N on O's site in amorphous InGaZnO4 (at an O site originally bonded to Ga at 1.82 Å, Zn at 2.01 Å, In at 2.11 Å) was studied in HSE06 (relaxed in HSE06) (remark: a learned potential made the glass; not checked against measurements, and a related check on crystals missed; one site in one model), where its reaction energy of filling the O vacancy (negative if favourable) (from ½N2, charge 0 when empty and -1 when filled, Fermi level at the conduction band minimum) equals -0.06 eV and its reaction energy of filling the O vacancy (negative if favourable) (from ½N2, charge +2 when empty and -1 when filled, Fermi level at the conduction band minimum) equals -0.59 eV.